Simulation summary

DFT (PBEsol) predicts that monoclinic K2PbSnGeSe4 in Cm (remark: doubtful) has an electron effective mass m* of 0.44 m₀.
SOGGA predicts that monoclinic La2Ru3RhSi2P2 in C2 has a formation energy per atom of -1.1 eV/atom.
DFT (LDA) predicts that tetragonal copper vanadium sulfide (Cu2VS4) in P-42m has a DOS near E_F (about ±0.4 eV) of 0.614 states/eV per atom.
DFT (r2SCAN) predicts that a (100) slab of tetragonal rubidium uranium oxide (Rb2UO4) in I4/mmm (thickness t = 10.8 Å) has a surface energy γ of 0.6 J/m².
DFT (PBEsol) gives monoclinic tin telluride (Sn5Te6) in C2/m an elastic Debye temperature θ_D of 161.7 K.
DFT (r2SCAN) predicts that Sn substituting for Ga in Y4Cu2ZnGa in R-3m (1 in 4) has a substitution energy of -0.2 eV.
mBEEF predicts that a (100) slab of monoclinic intermetallic Sc2Au2Zn3 in C2/m (thickness t = 13.2 Å) has a WF of 3.8 eV.
DFT (PBEsol) predicts that a (100) slab of tetragonal indium gallium telluride (In2GaTe3) in I4/mmm (thickness t = 8.6 Å) has a WF of 4.6 eV.